Simulation summary

formula; system; functional; remark; result
a-In–Ga–Zn–O with cation ratio In:Ga:Zn = 1:2:1; "Ga atom (neighbours O at 1.88, 1.91 and 1.96 Å; nearest metal Zn at 2.94 Å; 1.93 Å from the defect) with the most spin in its sphere at an O vacancy (charge +1; the missing O was bonded to 1 In, 1 Ga and 1 Zn; nearest metals Ga at 1.9 Å, Zn at 2.0 Å, In at 2.9 Å, Ga at 3.1 Å and Ga at 3.2 Å)"; DFT (r2SCAN); "a learned potential made the glass; this form is never the stable one in HSE06"; "Ns↑ − Ns↓ in the atom's PAW sphere 0.118 electrons; p-electron spin moment of the atom within its PAW sphere 0.106 electrons; d spin density integrated over the atom's PAW sphere 0.008 electrons"
amorphous Ga2O3; "O atom (neighbours Ga at 1.82 Å (which has 4 O), Ga at 1.90 Å (4 O), Ga at 1.92 Å (5 O); 2.94 Å from the defect) at an O vacancy (charge +1; the missing O was bonded to 3 Ga; nearest metals Ga at 1.7 Å, Ga at 1.7 Å, Ga at 1.8 Å, Ga at 3.7 Å and Ga at 3.7 Å)"; DFT (r2SCAN); "a learned potential made the glass; this form is never the stable one in HSE06"; "Ns↑ − Ns↓ in the atom's PAW sphere 0.008 electrons; p-electron spin moment of the atom within its PAW sphere 0.070 electrons"
InGaZnO4 (amorphous, low density, 4.75 g/cm³); "Zn atom (neighbours O at 1.88, 1.91 and 1.95 Å; nearest metal Ga at 2.97 Å; 4.56 Å from the defect) at an O vacancy (charge +1; the missing O was bonded to 1 In, 2 Ga and 1 Zn; nearest metals Ga at 1.9 Å, Ga at 2.1 Å, In at 2.3 Å, Zn at 2.5 Å and Ga at 2.9 Å)"; DFT (r2SCAN); "a learned potential made the glass; this form is never the stable one in HSE06"; "Ns↑ − Ns↓ in the atom's PAW sphere 0.006 electrons; p-electron spin moment of the atom within its PAW sphere 0.004 electrons; d spin density integrated over the atom's PAW sphere 0.002 electrons"
non-crystalline In-Ga oxide of metal composition In:Ga = 1:5; "Ga atom (neighbours O at 1.88, 1.90, 1.97, 1.98 and 2.04 Å; nearest metal Ga at 2.89 Å; 2.86 Å from the defect) at interstitial H (charge 0; as H on metal; nearest metals Ga at 2.2 Å, Ga at 2.9 Å, In at 3.1 Å, Ga at 3.3 Å and Ga at 3.3 Å)"; LAK on r²SCAN geometries; "a learned potential made the glass; the structure isn't a minimum in HSE06; this form is never the stable one in HSE06"; "Ns↑ − Ns↓ in the atom's PAW sphere -0.001 electrons; p-electron spin moment of the atom within its PAW sphere -0.001 electrons; d spin density integrated over the atom's PAW sphere 0.000 electrons"
a-In–Ga–Zn–O with cation ratio In:Ga:Zn = 1:3:2; "H atom (neighbours Ga at 1.71 Å (which has 3 O), In at 1.99 Å (5 O); nearest O at 2.65 and 2.70 Å) at an O vacancy holding one H (charge 0; as H on metal; the missing O was bonded to 1 In and 2 Ga; nearest metals Ga at 1.6 Å, Ga at 1.9 Å, In at 2.5 Å, Zn at 3.3 Å and In at 3.5 Å)"; DFT (r2SCAN); "a learned potential made the glass; it may ionize in a larger cell; this form is never the stable one in HSE06"; Ns↑ − Ns↓ in the atom's PAW sphere 0.041 electrons
a-In–Ga–Zn–O with cation ratio In:Ga:Zn = 3:2:1; "O atom (neighbours Ga at 1.85 Å (which has 3 O), In at 2.10 Å (5 O), In at 2.14 Å (5 O); 2.1 Å from the defect) at an O vacancy (charge +1; the missing O was bonded to 3 In and 1 Ga; nearest metals Ga at 1.5 Å, In at 1.9 Å, In at 2.3 Å, In at 2.9 Å and Ga at 3.7 Å)"; DFT (r2SCAN); "a learned potential made the glass; this form is never the stable one in HSE06"; "Ns↑ − Ns↓ in the atom's PAW sphere 0.006 electrons; p-electron spin moment of the atom within its PAW sphere 0.052 electrons"
non-crystalline In-Zn oxide of metal composition In:Zn = 1:5; "In atom (neighbours O at 2.09, 2.10, 2.14, 2.20 and 2.57 Å; nearest metal Zn at 2.95 Å; 2.24 Å from the defect) at an O vacancy (charge +1; the missing O was bonded to 3 In; nearest metals In at 2.0 Å, In at 2.0 Å, In at 2.2 Å, Zn at 3.2 Å and Zn at 3.2 Å)"; DFT (r2SCAN); "a learned potential made the glass; it may ionize in a larger cell; this form is never the stable one in HSE06"; "Ns↑ − Ns↓ in the atom's PAW sphere 0.014 electrons; p-electron spin moment of the atom within its PAW sphere 0.020 electrons; d spin density integrated over the atom's PAW sphere 0.009 electrons"
amorphous In-Ga-Zn oxide (In:Ga:Zn = 5:1:6); "Zn atom (neighbours O at 1.92, 1.93 and 2.04 Å; nearest metal In at 2.88 Å; 1.83 Å from the defect) at an O vacancy (charge +1; the missing O was bonded to 3 In and 1 Zn; nearest metals Zn at 1.8 Å, In at 2.3 Å, In at 2.5 Å, In at 2.8 Å and In at 2.9 Å)"; HSE06 on r²SCAN geometries; "a learned potential made the glass; it may ionize in a larger cell; this form is never the stable one in HSE06"; "Ns↑ − Ns↓ in the atom's PAW sphere 0.049 electrons; p-electron spin moment of the atom within its PAW sphere 0.042 electrons; d spin density integrated over the atom's PAW sphere 0.003 electrons"
a-In–Ga–Zn–O with cation ratio In:Ga:Zn = 3:1:2; "H atom (neighbours Zn at 1.84 Å (which has 4 O), In at 2.31 Å (5 O); nearest O at 2.17 and 2.40 Å) with the most spin in its sphere at interstitial H (charge 0; as H on metal; nearest metals Zn at 1.8 Å, In at 2.3 Å, In at 2.8 Å, Zn at 3.0 Å and Ga at 3.1 Å)"; HSE06 on r²SCAN geometries; "a learned potential made the glass; the structure isn't a minimum in HSE06; this form is never the stable one in HSE06"; Ns↑ − Ns↓ in the atom's PAW sphere 0.283 electrons
a-In–Ga–Zn–O with cation ratio In:Ga:Zn = 2:1:1; "O atom (neighbours Zn at 1.99 Å (which has 4 O), In at 2.16 Å (6 O), In at 2.19 Å (5 O), Ga at 2.21 Å (5 O); 3.92 Å from the defect) at an O vacancy holding one H (charge 0; as H on metal; the missing O was bonded to 3 In and 1 Zn; nearest metals In at 1.8 Å, Zn at 2.1 Å, In at 2.2 Å, In at 2.4 Å and Ga at 3.3 Å)"; DFT (r2SCAN); "a learned potential made the glass; it may ionize in a larger cell; this form is never the stable one in HSE06"; "Ns↑ − Ns↓ in the atom's PAW sphere 0.009 electrons; p-electron spin moment of the atom within its PAW sphere 0.081 electrons"
a-In–Ga–Zn–O with cation ratio In:Ga:Zn = 1:3:6; "O atom (neighbours Zn at 1.94 Å (which has 3 O), Zn at 1.97 Å (4 O), Zn at 2.00 Å (4 O), Zn at 2.12 Å (5 O); 3.02 Å from the defect) at an O vacancy (charge +1; the missing O was bonded to 1 In, 1 Ga and 2 Zn; nearest metals Zn at 1.8 Å, Zn at 1.9 Å, Ga at 2.3 Å, In at 2.5 Å and Zn at 2.8 Å)"; HSE06 on r²SCAN geometries; "a learned potential made the glass; this form is never the stable one in HSE06"; "Ns↑ − Ns↓ in the atom's PAW sphere 0.006 electrons; p-electron spin moment of the atom within its PAW sphere 0.047 electrons"
non-crystalline Ga-Zn oxide of metal composition Ga:Zn = 1:5; "Zn atom (neighbours O at 1.97, 1.98, 1.99 and 2.00 Å; nearest metal Zn at 2.74 Å; 4.61 Å from the defect) at an O vacancy (charge +1; the missing O was bonded to 1 Ga and 2 Zn; nearest metals Ga at 1.8 Å, Zn at 1.9 Å, Zn at 2.0 Å, Zn at 3.2 Å and Ga at 3.2 Å)"; DFT (r2SCAN); "a learned potential made the glass; this form is never the stable one in HSE06"; "Ns↑ − Ns↓ in the atom's PAW sphere 0.002 electrons; p-electron spin moment of the atom within its PAW sphere 0.003 electrons; d spin density integrated over the atom's PAW sphere 0.003 electrons"
a-In–Ga–Zn–O with cation ratio In:Ga:Zn = 1:1:4; "Zn atom (neighbours O at 1.99, 2.01, 2.11, 2.12 and 2.30 Å; nearest metal Zn at 3.00 Å; 3.66 Å from the defect) at interstitial H (charge 0; as H on metal; nearest metals Zn at 1.7 Å, Zn at 1.8 Å, Ga at 3.1 Å, Ga at 3.2 Å and Zn at 3.7 Å)"; HSE06 on r²SCAN geometries; "a learned potential made the glass; the structure isn't a minimum in HSE06; this form is never the stable one in HSE06"; "Ns↑ − Ns↓ in the atom's PAW sphere -0.001 electrons; p-electron spin moment of the atom within its PAW sphere -0.001 electrons; d spin density integrated over the atom's PAW sphere 0.003 electrons"
amorphous Ga-Zn oxide (Ga:Zn = 5:1); "Ga atom (neighbours O at 1.83, 1.84 and 1.85 Å; H at 1.86 Å; nearest metal Ga at 2.92 Å; 1.81 Å from the defect) at an O vacancy holding one H (charge 0; as H on metal; the missing O was bonded to 3 Ga; nearest metals Ga at 1.8 Å, Ga at 1.9 Å, Ga at 2.3 Å, Ga at 2.9 Å and Ga at 3.3 Å)"; DFT (r2SCAN); "a learned potential made the glass; this form is never the stable one in HSE06"; "Ns↑ − Ns↓ in the atom's PAW sphere 0.032 electrons; p-electron spin moment of the atom within its PAW sphere 0.053 electrons; d spin density integrated over the atom's PAW sphere 0.016 electrons"
a-In–Ga–Zn–O with cation ratio In:Ga:Zn = 2:1:3; "In atom (neighbours O at 2.10, 2.12, 2.17, 2.23, 2.26 and 2.35 Å; nearest metal In at 3.21 Å; 3.12 Å from the defect) at interstitial H (charge 0; as H on metal; nearest metals Zn at 1.8 Å, Zn at 1.9 Å, Zn at 2.6 Å, Ga at 2.6 Å and Zn at 3.0 Å)"; LAK on r²SCAN geometries; "a learned potential made the glass; the structure isn't a minimum in HSE06; this form is never the stable one in HSE06"; "Ns↑ − Ns↓ in the atom's PAW sphere -0.001 electrons; p-electron spin moment of the atom within its PAW sphere -0.001 electrons; d spin density integrated over the atom's PAW sphere 0.000 electrons"
non-crystalline Ga-Zn oxide of metal composition Ga:Zn = 1:1; "Ga atom (neighbours O at 1.81, 1.81, 1.86 and 1.92 Å; nearest metal Zn at 2.95 Å; 4.54 Å from the defect) at an O vacancy (charge +1; the missing O was bonded to 2 Ga and 1 Zn; nearest metals Ga at 1.7 Å, Ga at 1.9 Å, Zn at 2.6 Å, Zn at 2.8 Å and Ga at 3.3 Å)"; LAK on r²SCAN geometries; "a learned potential made the glass; it may ionize in a larger cell; this form is never the stable one in HSE06"; "Ns↑ − Ns↓ in the atom's PAW sphere 0.004 electrons; p-electron spin moment of the atom within its PAW sphere 0.005 electrons; d spin density integrated over the atom's PAW sphere 0.001 electrons"
a-In–Ga–Zn–O with cation ratio In:Ga:Zn = 2:3:1; "In atom (neighbours O at 2.07, 2.08, 2.18, 2.27 and 2.29 Å; nearest metal In at 3.12 Å; 4.51 Å from the defect) at an O vacancy (charge +1; the missing O was bonded to 3 In; nearest metals In at 2.0 Å, In at 2.1 Å, In at 2.5 Å, Zn at 3.4 Å and Ga at 3.5 Å)"; DFT (r2SCAN); "a learned potential made the glass; this form is never the stable one in HSE06"; "Ns↑ − Ns↓ in the atom's PAW sphere 0.005 electrons; p-electron spin moment of the atom within its PAW sphere 0.001 electrons; d spin density integrated over the atom's PAW sphere 0.001 electrons"
a-In–Ga–Zn–O with cation ratio In:Ga:Zn = 1:1:2; "Ga atom (neighbours O at 1.85, 1.88 and 1.90 Å; nearest metal Ga at 3.14 Å; 1.73 Å from the defect) with the most spin in its sphere at an O vacancy (charge +1; the missing O was bonded to 2 Ga and 1 Zn; nearest metals Ga at 1.7 Å, Ga at 2.2 Å, Ga at 3.1 Å, Zn at 3.3 Å and Zn at 3.4 Å)"; LAK on r²SCAN geometries; "a learned potential made the glass; this form is never the stable one in HSE06"; "Ns↑ − Ns↓ in the atom's PAW sphere 0.075 electrons; p-electron spin moment of the atom within its PAW sphere 0.070 electrons; d spin density integrated over the atom's PAW sphere 0.008 electrons"
non-crystalline In-Ga oxide of metal composition In:Ga = 3:1; "In atom (neighbours O at 2.06, 2.11, 2.18, 2.26, 2.31 and 2.57 Å; nearest metal In at 3.08 Å; 4.98 Å from the defect) at an O vacancy (charge +1; the missing O was bonded to 1 In and 2 Ga; nearest metals Ga at 1.7 Å, Ga at 2.2 Å, In at 2.2 Å, In at 3.2 Å and Ga at 3.2 Å)"; DFT (r2SCAN); "a learned potential made the glass; this form is never the stable one in HSE06"; "Ns↑ − Ns↓ in the atom's PAW sphere 0.004 electrons; p-electron spin moment of the atom within its PAW sphere 0.002 electrons; d spin density integrated over the atom's PAW sphere 0.000 electrons"
a-In–Ga–Zn–O with cation ratio In:Ga:Zn = 2:2:1; "Ga atom (neighbours O at 1.82, 1.83, 1.88 and 1.92 Å; nearest metal Ga at 3.08 Å; 2.44 Å from the defect) at interstitial H (charge 0; as H on metal; nearest metals In at 2.3 Å, Ga at 2.3 Å, In at 2.4 Å, Ga at 2.4 Å and Ga at 2.9 Å)"; DFT (r2SCAN); "a learned potential made the glass; this form is never the stable one in HSE06"; "Ns↑ − Ns↓ in the atom's PAW sphere -0.003 electrons; p-electron spin moment of the atom within its PAW sphere -0.004 electrons; d spin density integrated over the atom's PAW sphere -0.001 electrons"
amorphous In-Ga oxide (In:Ga = 2:1); "In atom (neighbours O at 2.09, 2.10, 2.11, 2.17 and 2.21 Å; nearest metal Ga at 3.07 Å; 2.34 Å from the defect) at an O vacancy (charge +1; the missing O was bonded to 4 In; nearest metals In at 1.9 Å, In at 2.1 Å, In at 2.3 Å, In at 2.5 Å and Ga at 3.4 Å)"; HSE06 on r²SCAN geometries; "a learned potential made the glass; it may ionize in a larger cell; this form is never the stable one in HSE06"; "Ns↑ − Ns↓ in the atom's PAW sphere 0.011 electrons; p-electron spin moment of the atom within its PAW sphere 0.004 electrons; d spin density integrated over the atom's PAW sphere 0.004 electrons"
amorphous In-Ga-Zn oxide (In:Ga:Zn = 2:1:2); "In atom (neighbours O at 2.06, 2.07, 2.09, 2.21 and 2.31 Å; nearest metal Zn at 2.92 Å; 5.73 Å from the defect) at an O vacancy holding one H (charge 0; as H on metal; the missing O was bonded to 1 In, 1 Ga and 1 Zn; nearest metals Ga at 1.8 Å, Zn at 1.9 Å, In at 2.7 Å, Zn at 3.0 Å and Zn at 3.3 Å)"; DFT (r2SCAN); "a learned potential made the glass; it may ionize in a larger cell; this form is never the stable one in HSE06"; "Ns↑ − Ns↓ in the atom's PAW sphere 0.005 electrons; p-electron spin moment of the atom within its PAW sphere 0.002 electrons; d spin density integrated over the atom's PAW sphere 0.002 electrons"
amorphous Ga-Zn oxide (Ga:Zn = 1:2); "Zn atom (neighbours O at 2.01, 2.03 and 2.15 Å; nearest metal Zn at 2.90 Å; 1.8 Å from the defect) with the most spin in its sphere at an O vacancy (charge +1; the missing O was bonded to 4 Zn; nearest metals Zn at 1.8 Å, Zn at 2.4 Å, Zn at 2.5 Å, Zn at 2.5 Å and Ga at 3.2 Å)"; DFT (r2SCAN); "a learned potential made the glass; this form is never the stable one in HSE06"; "Ns↑ − Ns↓ in the atom's PAW sphere 0.117 electrons; p-electron spin moment of the atom within its PAW sphere 0.050 electrons; d spin density integrated over the atom's PAW sphere -0.002 electrons"
a-In–Ga–Zn–O with cation ratio In:Ga:Zn = 10:1:1; "In atom (neighbours O at 2.10, 2.10, 2.10 and 2.10 Å; nearest metal Ga at 3.26 Å; 3.96 Å from the defect) at an O vacancy holding one H (charge 0; as H on metal; the missing O was bonded to 3 In; nearest metals In at 2.1 Å, In at 2.1 Å, In at 3.1 Å, In at 3.7 Å and Ga at 3.7 Å)"; LAK on r²SCAN geometries; "a learned potential made the glass; it may ionize in a larger cell; this form is never the stable one in HSE06"; "Ns↑ − Ns↓ in the atom's PAW sphere 0.005 electrons; p-electron spin moment of the atom within its PAW sphere 0.000 electrons; d spin density integrated over the atom's PAW sphere 0.000 electrons"
non-crystalline Ga-Zn oxide of metal composition Ga:Zn = 2:1; "Zn atom (neighbours O at 1.91, 1.94, 1.97 and 2.02 Å; nearest metal Ga at 2.97 Å; 4.32 Å from the defect) at an O vacancy (charge +1; the missing O was bonded to 2 Ga and 1 Zn; nearest metals Ga at 1.8 Å, Zn at 2.4 Å, Ga at 3.0 Å, Ga at 3.1 Å and Ga at 3.2 Å)"; DFT (r2SCAN); "a learned potential made the glass; this form is never the stable one in HSE06"; "Ns↑ − Ns↓ in the atom's PAW sphere 0.002 electrons; p-electron spin moment of the atom within its PAW sphere 0.002 electrons; d spin density integrated over the atom's PAW sphere 0.002 electrons"
non-crystalline In-Zn oxide of metal composition In:Zn = 1:3; "Zn atom (neighbours O at 1.89, 1.93, 1.95 and 1.95 Å; nearest metal Zn at 2.73 Å; 4.03 Å from the defect) at interstitial H (charge 0; as H on metal; nearest metals Zn at 1.7 Å, Zn at 2.0 Å, Zn at 2.2 Å, Zn at 2.7 Å and Zn at 2.8 Å)"; HSE06 on r²SCAN geometries; "a learned potential made the glass; the structure isn't a minimum in HSE06; this form is never the stable one in HSE06"; "Ns↑ − Ns↓ in the atom's PAW sphere 0.001 electrons; p-electron spin moment of the atom within its PAW sphere 0.004 electrons; d spin density integrated over the atom's PAW sphere 0.004 electrons"
a-In–Ga–Zn–O with cation ratio In:Ga:Zn = 3:1:1; "Ga atom (neighbours O at 1.85, 1.87 and 1.88 Å; nearest metal In at 3.25 Å; 1.88 Å from the defect) with the most spin in its sphere at an O vacancy (charge +1; the missing O was bonded to 2 In and 1 Ga; nearest metals Ga at 1.9 Å, In at 2.2 Å, In at 2.6 Å, In at 3.5 Å and In at 3.7 Å)"; HSE06 on r²SCAN geometries; "a learned potential made the glass; it may ionize in a larger cell; this form is never the stable one in HSE06"; "Ns↑ − Ns↓ in the atom's PAW sphere 0.125 electrons; p-electron spin moment of the atom within its PAW sphere 0.080 electrons; d spin density integrated over the atom's PAW sphere 0.006 electrons"
non-crystalline In-Ga oxide of metal composition In:Ga = 1:2; "Ga atom (neighbours O at 1.81, 1.82 and 1.91 Å; nearest metal Ga at 3.18 Å; 1.68 Å from the defect) with the most spin in its sphere at an O vacancy (charge +1; the missing O was bonded to 2 In and 1 Ga; nearest metals Ga at 1.7 Å, In at 2.0 Å, In at 2.3 Å, Ga at 3.4 Å and Ga at 3.4 Å)"; LAK on r²SCAN geometries; "a learned potential made the glass; this form is never the stable one in HSE06"; "Ns↑ − Ns↓ in the atom's PAW sphere 0.069 electrons; p-electron spin moment of the atom within its PAW sphere 0.084 electrons; d spin density integrated over the atom's PAW sphere 0.009 electrons"
non-crystalline In-Zn oxide of metal composition In:Zn = 5:1; "In atom (neighbours O at 2.04, 2.10, 2.17, 2.25, 2.25 and 2.34 Å; nearest metal Zn at 2.98 Å; 3.95 Å from the defect) at an O vacancy holding two H (charge +1; as two H on metals; the missing O was bonded to 4 In and 1 Zn; nearest metals Zn at 1.9 Å, In at 2.4 Å, In at 2.6 Å, In at 2.8 Å and In at 2.8 Å)"; HSE06 on r²SCAN geometries; "a learned potential made the glass; the structure isn't a minimum in HSE06; this form is never the stable one in HSE06"; "Ns↑ − Ns↓ in the atom's PAW sphere -0.001 electrons; p-electron spin moment of the atom within its PAW sphere -0.001 electrons; d spin density integrated over the atom's PAW sphere 0.000 electrons"